When a Si atom (bonded to 1 O at 1.67 Å and 3 Si at 2.36 to 2.42 Å; 0.5 Å into the Si from the Si/SiO2 interface at the channel's lower face) in a stack of HfO2/SiO2 on Si(001) (model 2) is calculated with PBEsol ΔSCF on HSE06 geometries (remark: atoms' shifts narrowly missed their lab check; one small model of the interface; the frozen core made Si's shifts 12% too large in test molecules), the Si 2p core-electron binding energy shift (ΔCEBE), with the average inside the silicon set to zero is 0.97 eV, the Si 2p BE shift due to initial-state effects, relative to the average BE inside the Si is 0.73 eV and the final-state part of the Si 2p CLS (vs. Si interior mean) is 0.24 eV.
We ran transition-state theory on HSE06-D3(BJ)//r²SCAN+rVV10 on the reaction O-H* + Ru(acac)3 → O-Ru(acac)2* + Hacac (Ru(acac)3 = tris(acetylacetonato)ruthenium) at a full inhibitor layer of bis(dimethylamino)dimethylsilane (bound by SiMe2(NMe2)2 + H* → SiC4H12N* + C2H7N; 2.1 per nm²), less one molecule per cell, on a-SiO₂ slab with 4.1 surface OH per nm² (1.45 nm² supercell, gas pressure 10 Pa) (remark: not checked against measurements; one patch of a glass that a learned potential made; the reference layer relaxed to a lower form; the slab has a lower form; with estimated vibrations) and found that its log₁₀ of the net reaction rate per surface site (s⁻¹) at 150 °C, side reactions ignored is -6.2, its log₁₀ of the net reaction rate per surface site (s⁻¹) at 250 °C, side reactions ignored is -5.6 and its log₁₀ of the net reaction rate per surface site (s⁻¹) at 350 °C, side reactions ignored is -5.4.
We ran harmonic transition-state theory on optB88-vdW//rev-vdW-DF2 on the reaction Al(CH3)2Cl* → Al(CH3)2* + Cl* on Al-terminated θ-CuAl2(001) precovered with 2.2 acac per nm² (1.83 nm² cell, acac: acetylacetonate) (remark: the same calculation in rev-vdW-DF2 missed its lab check on clean surfaces' barriers; the surface itself rearranges; the layer has a lower arrangement that the search missed; the saddle has no imaginary mode on a rigid slab; may be too fast, as any rise to the separated fragments isn't counted) and found that its log₁₀ of the forward rate constant kf (s⁻¹) at 200 °C is 3.7, its log₁₀ of the forward rate constant kf (s⁻¹) at 300 °C is 5.2 and its log₁₀ of the forward rate constant kf (s⁻¹) at 400 °C is 6.3.
When an O atom (bonded to 1 In, 1 Ga and 1 Zn; 3.05 Å from the defect) at an O vacancy holding one H (charge +1; as H on metal; the missing O was bonded to 1 In and 2 Zn; nearest metals Zn at 1.9 Å, In at 2.1 Å, Zn at 2.4 Å, Zn at 3.0 Å and Zn at 3.0 Å) in amorphous In-Ga-Zn oxide (In:Ga:Zn = 1:3:6) is calculated with r2SCAN (remark: such values missed their lab check; a learned potential made the glass), the C_Q (e²qQ/h) of ¹⁷O is 5.25 MHz and the electric-field-gradient (EFG) asymmetry η is 0.47.
When the point defect Cu_Ga in wurtzite GaN in #186 (q = -1, 1 unpaired spin, defect density 1e20 cm⁻³, without phonon-carrier scattering) is calculated with HSE06 (partly with r²SCAN force constants) + T-matrix and Boltzmann transport (remark: the same calculation in r2SCAN missed its lab check on dopants that give free carriers; the defect's scattering is probably a little low; leaves out scattering by the defect's spin or reorientation), the phonon thermal conductivity normal to the c-axis at 300 K is 76.8 W m⁻¹ K⁻¹ and the κph(300 K) along c is 79.2 W m⁻¹ K⁻¹.
We ran DD-RSH-CAM on the point defect Y_C in 3C-SiC in #216 and found that its shortest Y–C separation, defect charge +1 is 2.45 angstrom, its distance of the Y atom from the lattice site, charge +1 is 0.90 angstrom, its shortest Y–Si separation, defect charge 0 is 2.45 angstrom and its distance of the Y atom from the lattice site, charge 0 is 0.96 angstrom.
When TiCp adsorbed on Al-terminated γ-TiAl(110) is calculated with optB88-vdW//rev-vdW-DF2 (remark: the same calculation in rev-vdW-DF2 missed its lab check), the energy of formation from Ti(s), CH₄(g) and H₂(g) is 3.73 eV.
When gaseous TiCl2Br2 (name: dibromodichlorotitanium) is calculated with ωB97M-V without VV10//ωB97X-D3(BJ), the molecular dipole moment is 0.16 D.